DFT results

monoclinic Np2BrF6 [C2/m, no. 12] | r2SCAN+U | magnitude of ms(Np) with SOC: 2.91 Bohr magnetons | total spin magnetic moment with spin-orbit coupling: 6.74 μB per formula unit
RbSrCoH6 [F-43m] | r2SCAN meta-GGA | Rb-site Vzz: 0.00 ×10²¹ V/m² | Sr-site Vzz: 0.00 ×10²¹ V/m² | Co-site Vzz: 0.00 ×10²¹ V/m² | H-site Vzz: 0.98 ×10²¹ V/m² | asymmetry parameter of the electric field gradient at H: 0.04 | H quadrupolar coupling magnitude: 0.067 MHz
tetragonal PtNi2Ge [I4/mcm, no. 140] | r2SCAN meta-GGA | color coordinate L*: 84 | CIELAB a*: -1 | CIELAB b* (+ yellow, − blue): 6 | metric chroma C*ab: 6
monoclinic YTlBr4 [C2/m, no. 12] | r2SCAN+rVV10 | electron band mass: 0.95 mₑ
RbCoScS3 [P21/m] | r2SCAN meta-GGA | computed direct gap Eg^dir: 0.95 eV
tetragonal AgMnTi2 [P4/mmm, no. 123] | r2SCAN meta-GGA | N_3d(EF) of Ti in states/(eV·Ti atom): 0.90 | N_3d(EF) of Mn in states/(eV·Mn atom): 0.29 | N_4d(EF) of Ag in states/(eV·Ag atom): 0.062
monoclinic ordered Cs0.4Rb0.6H [C2/m, no. 12] | r2SCAN meta-GGA | Eg (r2SCAN, no SOC): 3.07 eV
Ni5RhPt4 [P4/mmm] | r2SCAN meta-GGA (remark: metallic, and in good metals electrons carry most of the heat) | B/G: 2.27 | P-wave velocity VP: 4.97 km s⁻¹ | transverse speed of sound: 2.62 km s⁻¹ | mean sound velocity vm: 2.93 km s⁻¹ | T_Debye: 371 K | minimum phonon thermal conductivity: 1.0 W/(m·K)
hexagonal Sc2Rb3Br9 [P63/mmc, no. 194] | r2SCAN+rVV10 | ⟨q_Bader⟩(Rb): 0.88 e | ⟨q_Bader⟩(Sc): 1.89 e | ⟨q_Bader⟩(Br): -0.71 e
monoclinic MnTeS2 [P2/m, no. 10] | HSE06 hybrid DFT | computed band gap: 0.0 eV
triclinic Hg2NaCl5 [P1, no. 1] | r2SCAN+rVV10 | effective mass of electrons (23° from the normal to the a–c plane): 0.38 mₑ | electron effective mass me* at 15° to [110]: 0.68 mₑ | electron effective mass me* at 15° to [1−1−1]: 0.87 mₑ
tetragonal Ca2OTe [P4/nmm, no. 129] | r2SCAN meta-GGA | atomic volume: 23 Å3/atom
triclinic RbLiTeO3·2H2O [P1, no. 1] | r2SCAN meta-GGA | rubidium 4p occupation number per atom: 6.0 | rubidium 4p band centre (filled states only, valence band top at zero): -9.32 eV | hydrogen 1s occupation number per atom: 0.4 | hydrogen 1s band centre (filled states only, valence band top at zero): -6.80 eV | tellurium 5s occupation number per atom: 1.2 | tellurium 5s band centre (filled states only, valence band top at zero): -7.75 eV
SrBe2AsP [I4mm] | r2SCAN meta-GGA | Sr-site Vzz: -1.38 ×10²¹ V/m² | asymmetry parameter of the electric field gradient at Sr: 0.00 | Sr quadrupolar coupling magnitude: 10.2 MHz | highest ν_NQR(Sr): 1.69 MHz | Be-site Vzz: -0.024 ×10²¹ V/m² | asymmetry parameter of the electric field gradient at Be: 0.22
orthorhombic Pd2Ca3Ge7 [Cmmm, no. 65] | r2SCAN meta-GGA | real relative permittivity (n² − k²) at 633 nm: -9.5 | ε″(633 nm): 16
tetragonal Ni9CrV2 [P4/mmm, no. 123] | r2SCAN meta-GGA | shear modulus G: 106 GPa | Young's modulus E: 274 GPa | lateral contraction ratio ν: 0.29 | volumetric mass density: 8.59 g/cm3 | bulk modulus (K): 219 GPa | A^U: 0.67